First-principles data

## hydroxylated α-cristobalite SiO2(101) (single silanols, 4.9 OH/nm²), band of the Si-O stretch of OH bonded to Si (mixed with the bend of CH bonded to two C and Hf; motion of the slab's own bonds; the lower in wavenumber of 2 such; 2 modes per cell) at the reacting site after the step O-H* + HfCp(NMe2)3 → O-Hf(C5H5)(NMe2)2* + HNMe2, lateral cell size 1.6 nm²
r2SCAN+rVV10 results
remark: such values missed their lab check in r2SCAN+rVV10; the product may have lower forms
ω_harm (intensity-weighted mean): 910 cm-1

## Si(100)-(2×1), with one NH2 and one H on each dimer, and every NH2 on the same side of the row, band of the antisymmetric N-H stretch of NH2 bonded to Si (4 modes per cell) at the reacting site before the step N-H* + HfCl4 → N-HfCl3* + HCl, 1.2 nm² cell
PBEsol results
ω_harm (intensity-weighted mean): 3485 cm-1

## corundum (Al2O3), Zr_Al–C_Al complex, charge +2, C3 symmetry, local vibrational mode: the 2nd highest of 2, mostly of atoms other than the defect's C
PBEsol at r2SCAN's lattice results
remark: its lab check passed, but had no case like this
harmonic frequency: 1034 cm-1

## 4H-SiC (P63mc), interstitial C next to interstitial O, 4H polytype, charge +1, Cs symmetry, local vibrational mode: the highest of 4, mainly a stretch of C-C
HSE06 at r2SCAN's lattice results
harmonic frequency: 1452 cm-1

## Ge(100)-(2×1), with one H on each dimer atom, band of the scissor of CH2 bonded to C and N (mixed with the antisymmetric deformation of CH3 bonded to C; 3 modes per cell) at the reacting site after the step Ge-H* + Hf(NEtMe)4 → Ge-Hf(NEtMe)3* + HNEtMe, 1.3 nm² cell
rev-vdW-DF2 results
remark: the product may have lower forms
ω_harm (intensity-weighted mean): 1442 cm-1

## gaseous CoClBr, name: bromochlorocobalt
ωB97X-D3(BJ) results
harmonic wavenumber of normal mode 1 of 4 in order of increasing frequency: 67 cm-1
harmonic wavenumber of normal mode 2 of 4 in order of increasing frequency: 68 cm-1
harmonic wavenumber of normal mode 3 of 4 in order of increasing frequency: 275 cm-1
harmonic wavenumber of normal mode 4 of 4 in order of increasing frequency: 477 cm-1

## β-Si3N4(0001) with NH2 and NH coverages of 6.0 and 6.0 nm⁻², band of the rock of NH2 bonded to two Si (one mode per cell) at the reacting site after the step N-H* + MoCl5 → N-MoCl4* + HCl, lateral cell size 1.5 nm²
rev-vdW-DF2 results
remark: such values missed their lab check in r2SCAN+rVV10; the product may have lower forms; less sure, as it couples to atoms that were held
harmonic vibrational frequency: 748 cm-1

## gaseous SeHI, name: hydridoiodoselenium
ωB97X-D3(BJ) results
harmonic wavenumber of normal mode 1 of 3 in order of increasing frequency: 281 cm-1
harmonic wavenumber of normal mode 2 of 3 in order of increasing frequency: 749 cm-1
harmonic wavenumber of normal mode 3 of 3 in order of increasing frequency: 2488 cm-1

## GaN, H_i–H_i complex, charge 0, C3v symmetry, local vibrational mode: the 2nd highest of 3, mainly a rattling of the whole H2 molecule, 2-fold degenerate
RPBE at r2SCAN's lattice results
harmonic frequency: 1170 cm-1

## gaseous SiH2Cl, name: chlorosilyl radical
ωB97X-D3(BJ) results
harmonic wavenumber of normal mode 1 of 6 in order of increasing frequency: 560 cm-1
harmonic wavenumber of normal mode 2 of 6 in order of increasing frequency: 660 cm-1
harmonic wavenumber of normal mode 3 of 6 in order of increasing frequency: 742 cm-1
harmonic wavenumber of normal mode 4 of 6 in order of increasing frequency: 930 cm-1
harmonic wavenumber of normal mode 5 of 6 in order of increasing frequency: 2221 cm-1
harmonic wavenumber of normal mode 6 of 6 in order of increasing frequency: 2252 cm-1

## ordered Hf0.5Zr0.5O2 (Pc), point defect N_O, polar orthorhombic phase, Hf and Zr in alternate (001) planes, charge +3, at a 3-fold site of O, C1 symmetry, local vibrational mode: the highest of 2, mainly a stretch of O-N
PBEsol at r2SCAN's lattice results
remark: its lab check passed, but had no case like this; the structure may be metastable in r2SCAN
harmonic frequency: 934 cm-1

## aminated monoclinic HfO2(001), with 3.8 bridging NH2 and 3.8 bridging OH per nm², band of the symmetric N-H stretch of NH2 bonded to two Hf (4 modes per cell), lateral cell size 1.1 nm²
rev-vdW-DF2 results
remark: such values missed their lab check in r2SCAN+rVV10
ω_harm (intensity-weighted mean): 3377 cm-1